DFT results

Calculations on PdAgAuSe in Amm2 (1/1 SL) with TPSS yield a density of states within about 0.4 eV of the Fermi energy of 0.301 states/eV per atom. With DFT-PBEsol, we obtain for V4MoWMnFe in Pm (2 + 2 superlattice) a density of states within about 0.4 eV of the Fermi energy of 0.742 states/eV per atom and a spin polarization near E<sub>F</sub> of 3.57 %. With DFT-r2SCAN, we obtain for Gd<sub>3</sub>GaO in Pm-3m a density of states within about 0.4 eV of the Fermi energy of 0.603 states/eV per atom, a spin polarization near E<sub>F</sub> of 23.83 % and a largest atomic spin magnetic moment of 6.986 μB. Calculations on LaRu<sub>2</sub>AsSi in I4mm with optB88-vdW yield a density of states within about 0.4 eV of the Fermi energy of 0.425 states/eV per atom. Calculations on Sr<sub>3</sub>Pb<sub>3</sub>N<sub>2</sub>Bi<sub>2</sub> in P-6m2 (1/1 SL) with DFT-PBEsol yield a density of states within about 0.4 eV of the Fermi energy of 0.178 states/eV per atom. With DFT-PBEsol, we obtain for Zr<sub>2</sub>Mn<sub>2</sub>Zn<sub>6</sub>CuHg in R3m (2/2 SL) a density of states within about 0.4 eV of the Fermi energy of 0.548 states/eV per atom, a spin polarization near E<sub>F</sub> of -77.33 % and a largest atomic spin magnetic moment of 2.738 μB. With HISS, we obtain for TaPd5 in C2/m a density of states within about 0.4 eV of the Fermi energy of 0.340 states/eV per atom. With DFT-PBEsol, we obtain for LaPrCu2O6 in R32 (1 + 1 superlattice) a density of states within about 0.4 eV of the Fermi energy of 0.801 states/eV per atom, a spin polarization near E<sub>F</sub> of 63.20 % and a largest atomic spin magnetic moment of 1.488 μB. With DFT-HSE06, we obtain for Ti2W2Co2CuAg in Pm (1 + 1 superlattice) a density of states within about 0.4 eV of the Fermi energy of 0.481 states/eV per atom. Calculations on CoNiAu<sub>2</sub>Cu<sub>2</sub>In<sub>2</sub> in P-4m2 (1/1 SL) with DFT-r2SCAN (remark: not the ground state) yield a density of states within about 0.4 eV of the Fermi energy of 0.378 states/eV per atom, a spin polarization near E<sub>F</sub> of -8.35 % and a largest atomic spin magnetic moment of 1.847 μB. Calculations on Cr3Si-type Mo<sub>3</sub>Al with DFT (LDA) yield a density of states within about 0.4 eV of the Fermi energy of 0.448 states/eV per atom. Calculations on MoWPt4Co2 in C2/m (2 + 2 superlattice) with SOGGA11 yield a density of states within about 0.4 eV of the Fermi energy of 0.988 states/eV per atom, a spin polarization near E<sub>F</sub> of -13.00 % and a largest atomic spin magnetic moment of 0.661 μB. With DFT-r2SCAN, we obtain for Co<sub>2</sub>Ir<sub>2</sub>Rh in P4/m (1/1 SL) a density of states within about 0.4 eV of the Fermi energy of 1.130 states/eV per atom, a spin polarization near E<sub>F</sub> of -20.15 % and a largest atomic spin magnetic moment of 1.961 μB. With HISS, we obtain for 1T-lithium titanium disulfide in P-3m1 a density of states within about 0.4 eV of the Fermi energy of 0.375 states/eV per atom. Calculations on MgCdTe<sub>2</sub> in Pmmn (2/2 SL) with DFT-PBEsol yield a density of states within about 0.4 eV of the Fermi energy of 0.327 states/eV per atom. With revTPSS, we obtain for TaPd in P4/nmm a density of states within about 0.4 eV of the Fermi energy of 0.600 states/eV per atom. Calculations on TaCo<sub>2</sub> in Fd-3m with DFT (LDA) yield a density of states within about 0.4 eV of the Fermi energy of 1.428 states/eV per atom and a largest atomic spin magnetic moment of 0.000 μB. Calculations on YCu<sub>3</sub>P<sub>2</sub> in P-3m1 with DFT-PBEsol yield a density of states within about 0.4 eV of the Fermi energy of 0.115 states/eV per atom. With DFT-PBEsol, we obtain for Y<sub>2</sub>FeAu in P4/mmm a density of states within about 0.4 eV of the Fermi energy of 1.015 states/eV per atom, a spin polarization near E<sub>F</sub> of -33.44 %, a spin-orbit-induced magnetic anisotropy energy (positive for an easy axis) of -0.252 meV per atom, a magnetocrystalline anisotropy energy per unit volume (positive values favor an easy axis) of -1.990 MJ/m³ and a local orbital moment on the most magnetic species of 0.056 μB. With DFT-PBEsol, we obtain for Zr<sub>6</sub>MnInBi in P-6 a density of states within about 0.4 eV of the Fermi energy of 1.058 states/eV per atom. Calculations on Sn<sub>2</sub>Bi<sub>2</sub>Te<sub>3</sub>Se<sub>3</sub> in P-1 (2/2 SL) with DFT-HSE06 yield a density of states within about 0.4 eV of the Fermi energy of 0.309 states/eV per atom. With DFT-r2SCAN, we obtain for BaSrSb<sub>4</sub> in P-1 (2/2 SL) a density of states within about 0.4 eV of the Fermi energy of 0.164 states/eV per atom. Calculations on Cu<sub>6</sub>InSn in P-3m1 (2/2 SL) with DFT-r2SCAN yield a density of states within about 0.4 eV of the Fermi energy of 0.281 states/eV per atom. Calculations on HfNbCS in P-6m2 with vdW-DF-cx yield a density of states within about 0.4 eV of the Fermi energy of 0.341 states/eV per atom.